crystal  space group  case  method  remark  result
layered hexagonal phase of GaN containing lithium at 4.17% and hafnium at 8.33% of the cation sites, constrained to stay flat  -  stress-free, Ga42Hf4Li2N48 SQS supercell, one configuration  r2SCAN  not checked against measurements  lattice constant a 3.345 Å; lattice constant c 4.711 Å
α-AlF3(01-12) at the hexacoordinated surface site  -  reaction Al(dmae)2* + F* + Hdmae(g) → Al(dmae)3* + HF(g) (dmae = 2-dimethylaminoethoxide) at a top Al atom (originally bonded to 6 F), 1.92 nm² supercell  HSE06-D3(BJ)//r2SCAN+rVV10  not checked against measurements; a state may be metastable; crowded by its periodic images  reaction energy of the ligand's uptake 0.26 eV
gas-phase abstraction TaH3Cp2 + CH3 → TaH2Cp2 + CH4  -  -  ωB97M-V//ωB97X-D3(BJ)  this method missed its lab check on activation energies; strong spin-orbit coupling is left out  activation enthalpy at 298 K (from separated reactants, doublet path) 6.5 kJ/mol
Si2N2O-covered Si(001)  -  Si atom (bonded to 3 N at 1.67 to 1.74 Å and 1 O at 1.87 Å; 1.9 Å from the defect's centre; 2.1 Å into the amorphous Si2N2O from the interface) at an N vacancy (charge +1; 2.7 Å into the amorphous Si2N2O from the interface) in a stack  HSE06 ΔSCF  atoms' shifts narrowly missed their lab check; one small model of the interface; atoms move off their sites; the frozen core made Si's shifts 12% too large in test molecules  core-level Si 2p binding-energy shift (relative to the same atom without the defect) 1.31 eV
aqueous-phase Si–O bond scission by H3PO4 + H3O⁺ in the SiO2 model cluster Si(OSiH3)(OH)F-OSiH3  -  associative reaction path, 1 M etchant as a preformed complex, 3 added explicit waters  ωB97M-V/SMD//B3LYP-D4  this method missed its lab check  Gibbs energy of the reactant complex relative to the separated reactants (25 °C) 35.5 kJ/mol; Gibbs energy of the first transition state relative to the separated reactants (Si-O forms, 25 °C) 49.7 kJ/mol; Gibbs energy of the first intermediate relative to the separated reactants (adduct, 25 °C) 45.9 kJ/mol; Gibbs energy of the second transition state relative to the separated reactants (H transfer, 25 °C) 69.1 kJ/mol; Gibbs energy of the second intermediate relative to the separated reactants (adduct, 25 °C) 65.9 kJ/mol; Gibbs energy of the product complex relative to the separated reactants (25 °C) 38.3 kJ/mol
cubic CoSi  #198  Cl at a vacancy trap on the Co sublattice, Cl coordinated by 5 Si and 2 Co  r2SCAN  -  Bader charge of Cl -0.98 e; Bader volume of Cl 14.2 Å³
rhombohedral LaAlO3  -  complex formed by a N substitutional on O and a Ca substitutional on La (N_{O}–Ca_{La}), most stable geometry for each charge state  DD-r2SCAN  not checked against measurements  transition level above valence band (+3/+2) 1.76 eV
C-type Y2O3  -  complex formed by an O vacancy defect and a Ge substitutional on Y (Vac_{O}–Ge_{Y}), charge -2, spin 1/2, on the Y site with 6 O at a mean 2.28 Å, about C1 symmetry, nucleus: O with 3 Y at 2.11 to 2.19 Å, 3.3 Å from the atom with the most spin  HSE06  -  principal ¹⁷O hyperfine value (smallest in size) -7.54 MHz; principal ¹⁷O hyperfine value (middle in size) -7.62 MHz; principal ¹⁷O hyperfine value (largest in size) -15.6 MHz; core-polarization part of the isotropic ¹⁷O hyperfine coupling 2.02 MHz
hydroxylated hexagonal La2O3(0001) (10.0 OH/nm²)  -  Zr atom (in C6H18N3Zr; bonded to 3 N, and to 3 O of the surface) of the adsorbed product of the step O-H* + Zr(NMe2)4 → O-Zr(NMe2)3* + HNMe2, adsorbate coverage of 0.83 per nm²  r2SCAN ΔSCF on r2SCAN+rVV10 geometries  its lab check passed, but had no case like this; one of several forms of this termination; the surface is metastable, as it has a lower form; its calibration, in a metal, may not carry over; the product may have lower forms; a little less sure, as it converged slowly; less sure for a transition metal in a compound  core-level Zr 3d5/2 binding energy (from the vacuum level of the adsorbate-free surface, calibrated to one measured line) 183.95 eV
hexagonal Ti5Si3  #193  Nb diffusion by exchange with a vacancy, occupying the Ti lattice site, associated with a missing Ti atom  r2SCAN  this method missed its lab check  activation energy of diffusion at a fixed vacancy concentration 3.15 eV
tetragonal ordered Ga0.5Al0.5Sb  #115  Bi substitutional on Sb (Bi_{Sb}), chemically ordered alloy  DD-RSH-CAM  -  only stable charge 0.00 e
Si(100)-(2×1), with one H on each dimer atom  -  band of the C-C stretch of CH bonded to two C and Hf (mixed with the bend of CH bonded to two C and Hf; C-C stretch of CH3 bonded to C; the 3rd highest in wavenumber of 3 such; one mode per cell) at the reacting site after the step Si-H* + Hf(MeCp)2Me(OMe) → Si-Hf(MeCp)2(OMe)* + CH4, 1.2 nm² cell  PBEsol  not checked against measurements; the product may have lower forms; rough, from few k-points  infrared intensity (per cell, summed over both in-plane directions) 0.7 km/mol
O vacancy near the o-Hf0.5Zr0.5O2(100)/a-Al2O3 interface  -  interface 1, 3.3 Å deep in orthorhombic Hf0.5Zr0.5O2, 1 bonds to Hf and 2 to Zr  HSE06  one site in one model; a metastable level; this method missed its lab check  transition level above valence band of orthorhombic Hf0.5Zr0.5O2 (0/-1) 5.22 eV; transition level below conduction band of orthorhombic Hf0.5Zr0.5O2 (0/-1) 0.34 eV; transition level above valence band of amorphous Al2O3 (0/-1) 4.96 eV; transition level below conduction band of amorphous Al2O3 (0/-1) 0.48 eV; transition level above valence band of orthorhombic Hf0.5Zr0.5O2 (-1/-2) 5.14 eV; transition level below conduction band of orthorhombic Hf0.5Zr0.5O2 (-1/-2) 0.43 eV
hexagonal AlN  #186  (10-10) cleavage through a layer of substitutional Sn on Al sites, B4 structure, planar density of tin atoms 1.62/nm², equivalent to 1 in 4 primitive cells of the plane, zero net cell charge, atomic layers 1.79 Å apart at the cleavage plane, each half ending in Al and N  r2SCAN  not checked against measurements  change in the rigid work of separation per Sn atom (from the pure crystal's) -3.01 eV; peak traction (in rigid separation) 39.1 GPa; relative change in the peak traction (from the pure crystal's) -12.2 %
uncoated rutile-phase TiO2(110)  -  ordered monolayer of the phosphonic acid C6H6F9O3P (R-PO(OH)2 → RPO3H* + H*, R = 1H,1H,2H,2H-perfluorohexyl, H* on a surface anion), 2.09 molecules per square nanometre, with 2 in the computational cell  rev-vdW-DF2  sensitive to the slab's thickness  number of gauche bonds in the tails 0 per cell; mean number of bonds to the surface 2 per molecule; mean bond length from the molecule's O to the surface's Ti 2.02 Å
amorphous GeS2  -  one CH4 molecule, at one cell's lowest site, centred 3.28 Å from the nearest atom of the undisturbed glass, closest contact H to S 2.98 Å, at rest  r2SCAN+rVV10  a learned potential made the glass  Bader charge of the molecule -0.02 e; longest bond length in the molecule 1.094 Å; largest displacement of an atom of the glass 0.13 Å; strain energy of the glass 0.02 eV
fluorinated monoclinic HfO2(-111) surface with 18.3 F atoms per nm²  -  one impact of a neutral 35 eV Ar atom, 0° incidence, targeted 0.1 Å from the highest atom, which is F, passing 0.08 Å from F 1.8 Å over the top and 0.69 Å from Hf level with the top, 0 K slab, when the force on the projectile peaks  PBEsol on r2SCAN geometries  not checked against measurements; one trajectory, not a mean  potential energy (relative to the slab at rest and the projectile far away) 15.88 eV
Si0.5Ge0.5(100)-(2×1) with the dangling bond of every dimer atom saturated by one Cl  -  surface Cl atom (bonded to Si of the adsorbate; 3.6 Å above the adsorbate-free surface's top heavy atom) beside reacted Si2H6 (split into ClH3Si (with Cl from the slab, with no bond to the surface) and SiH3 (on Ge)), adsorbate coverage of 0.82 per nm²  r2SCAN+rVV10  one random arrangement of the alloy; other products may be lower  bond length Cl-Si (to the adsorbate) 2.06 Å
first transition state in the aqueous cleavage of the Si-O bond of Si(OH)F2-OH by F⁻ with NH4⁺  -  3 further explicit waters, etchant at 1 mol/L, its parts already together, associative path; at this point: Si-F forms  ωB97M-V/SMD//B3LYP-D4  -  Si-O Wiberg bond order (bond to the leaving group) 0.81; intrinsic atomic orbital charge on the central Si 2.03 e; intrinsic atomic orbital charge on the leaving O -0.93 e; Si-F Wiberg bond order (forming bond) 0.14
tetragonal polymorph of HfO2 (P42/nmc) with 6.25% of its cation sites taken by La and 6.25% by P  -  stress-free, Hf28La2P2O64 SQS supercell, one configuration  LDA  not checked against measurements; the tetragonal cell is distorted, and is tetragonal only on average  shortest edge of the pseudocubic cell 5.042 Å; middle edge of the pseudocubic cell 5.065 Å; longest edge of the pseudocubic cell 5.134 Å
SiO2/4H-SiC(1-100)  -  O atom (bonded to 1 C at 1.44 Å and 1 Si at 1.62 Å with an angle of 122°; 2.6 Å from the defect's centre; 1.0 Å into the amorphous SiO2 from the interface) at a Si dangling bond (backed by three C) (charge 0; spin moment 1 μB; 0.4 Å into the 4H-SiC from the interface) in a stack  HSE06  one small model of the interface  intrinsic-atomic-orbital (IAO) charge of O (ground state) -0.66 e
Ge(100)-(2×1), with one H on each dimer atom  -  etch step (*Ge)2(*GeH)Ge• + CH2F2(g) → (*Ge)2(*GeH)GeF + CH2F(g) (the dangling bond taking F from CH2F2), 1.28 nm² cell  HSE06-D3(BJ)//r2SCAN+rVV10  its k-points omit Γ, so the gap may be too wide  computed gap of the thin slab with its surface states (before the step) 1.09 eV; highest occupied level of the slab (before the step, relative to vacuum) -5.11 eV; lowest unoccupied level of the slab (before the step, relative to vacuum) -4.02 eV; computed gap of the thin slab with its surface states (at the transition state) 0.92 eV; computed gap of the thin slab with its surface states (after the step, with any gaseous product gone) 1.75 eV; highest occupied level of the slab (after the step, with any gaseous product gone, relative to vacuum) -5.41 eV
non-crystalline In-Ga oxide of metal composition In:Ga = 1:1  -  In atom (with a share of the trapped electrons; neighbours O at 2.11, 2.13 and 2.18 Å; nearest metal Ga at 2.75 Å; 1.49 Å from the defect) at an O vacancy (charge 0; the missing O was bonded to 1 In and 2 Ga; nearest metals In at 1.5 Å, Ga at 1.8 Å, Ga at 2.5 Å, Ga at 3.0 Å and Ga at 3.6 Å)  LAK ΔSCF on r2SCAN geometries  not checked against measurements; a learned potential made the glass  core-level In 3d binding-energy shift (relative to its element's mean in the defect-free film) -0.11 eV
antipolar Hf0.5Zr0.5O2, orthorhombic, SG 61 (Pbca)  -  polar-phase (011) in-plane lattice, ε∥ = -3%, this phase in its lowest-energy epitaxial orientation, single quasirandom Hf16Zr16O64 supercell  HSE06 on r2SCAN+rVV10 geometries  not checked against measurements  highest filled level relative to the polar Pca21 film's (aligned at the anions) -0.14 eV; lowest empty level relative to the polar Pca21 film's (aligned at the anions) -0.10 eV